compound  case  functional  remark  internuclear distance r between the attacked phosphorus and the leaving oxygen [Å]  d(P–F) between the attacked atom and the F from the molecule [Å]  distance of the transferred hydrogen atom from the molecule's fluorine atom [Å]  distance between the leaving O and the transferred H [Å]
P-doped amorphous SiO2 (PSG) with eight Si atoms for every P atom (simulation cell Si<sub>32</sub>P<sub>4</sub>O<sub>74</sub>)  reaction P-O + HF → P-F + H-O of one molecule with one P-O bond, at one 1.59 Å bond picked for a low product, with the attacked P bonded to 4 O, and the leaving O to 2 P at an angle of 132° to the bond, at the transition state  r2SCAN+rVV10  the glass is a bond-switching model; other bonds change too; the highest of 2 saddles; the H passes by way of another atom; a higher saddle may lie on the way  2.54  1.52  2.77  1.71